Computed values

Crystal & Space group & System & Method & Remark & Surface energy [J/m2] \\
\hline
monoclinic lead tin selenide (Pb$_3$SnSe$_4$) & C2/m & (010) surface plane, 6.4 Å slab & DFT-LDA & doubtful: it includes the strain energy of another functional's geometry & 0.64 \\